Calculated properties

According to r²SCAN, calcite-type GaBO3 in R-3c has an rms displacement of B along one axis at 0 K of 4.9 pm, an rms displacement of B along one axis at 300 K of 6.1 pm, an rms displacement of O along one axis at 0 K of 4.9 pm, an rms displacement of O along one axis at 300 K of 6.4 pm, an rms displacement of Ga along one axis at 0 K of 3.5 pm and an rms displacement of Ga along one axis at 300 K of 5.6 pm.

According to r²SCAN, Cu2Ag3F7 in I4/mmm (remark: has imaginary modes; without LO-TO splitting) has an ω_max(Γ) of 507 cm⁻¹.

At the r2SCAN+rVV10 level, BaAu2GeSe4 in I222 shows a mean atomic volume of 28 A^3/atom.

At the r²SCAN level, Al3Fe2Si3 in P21/c (remark: without LO-TO splitting) shows an ω_max(Γ) of 506 cm⁻¹.

At the r2SCAN+rVV10 and HSE06 level, C6H12MnN8O2 in C2/c shows a highest polar LO phonon frequency of 3381 cm⁻¹.

At the r²SCAN level, Be4Na10Si4O17 in P-43m (remark: signs depend on the cell's orientation) shows an ionic contribution to the Pockels coefficient r41 of 0.21 pm/V.

According to r2SCAN + spin-orbit coupling, Al2Ag2Te3Se in C2 has an intrinsic carrier conc. (T = 900 K) of 1.7e+15 cm⁻³.

At the HSE level, Ga 2p3/2 in Ga2Cu2Se3S in C2 shows a core-level binding energy referenced to the VBM of 1114.31 eV.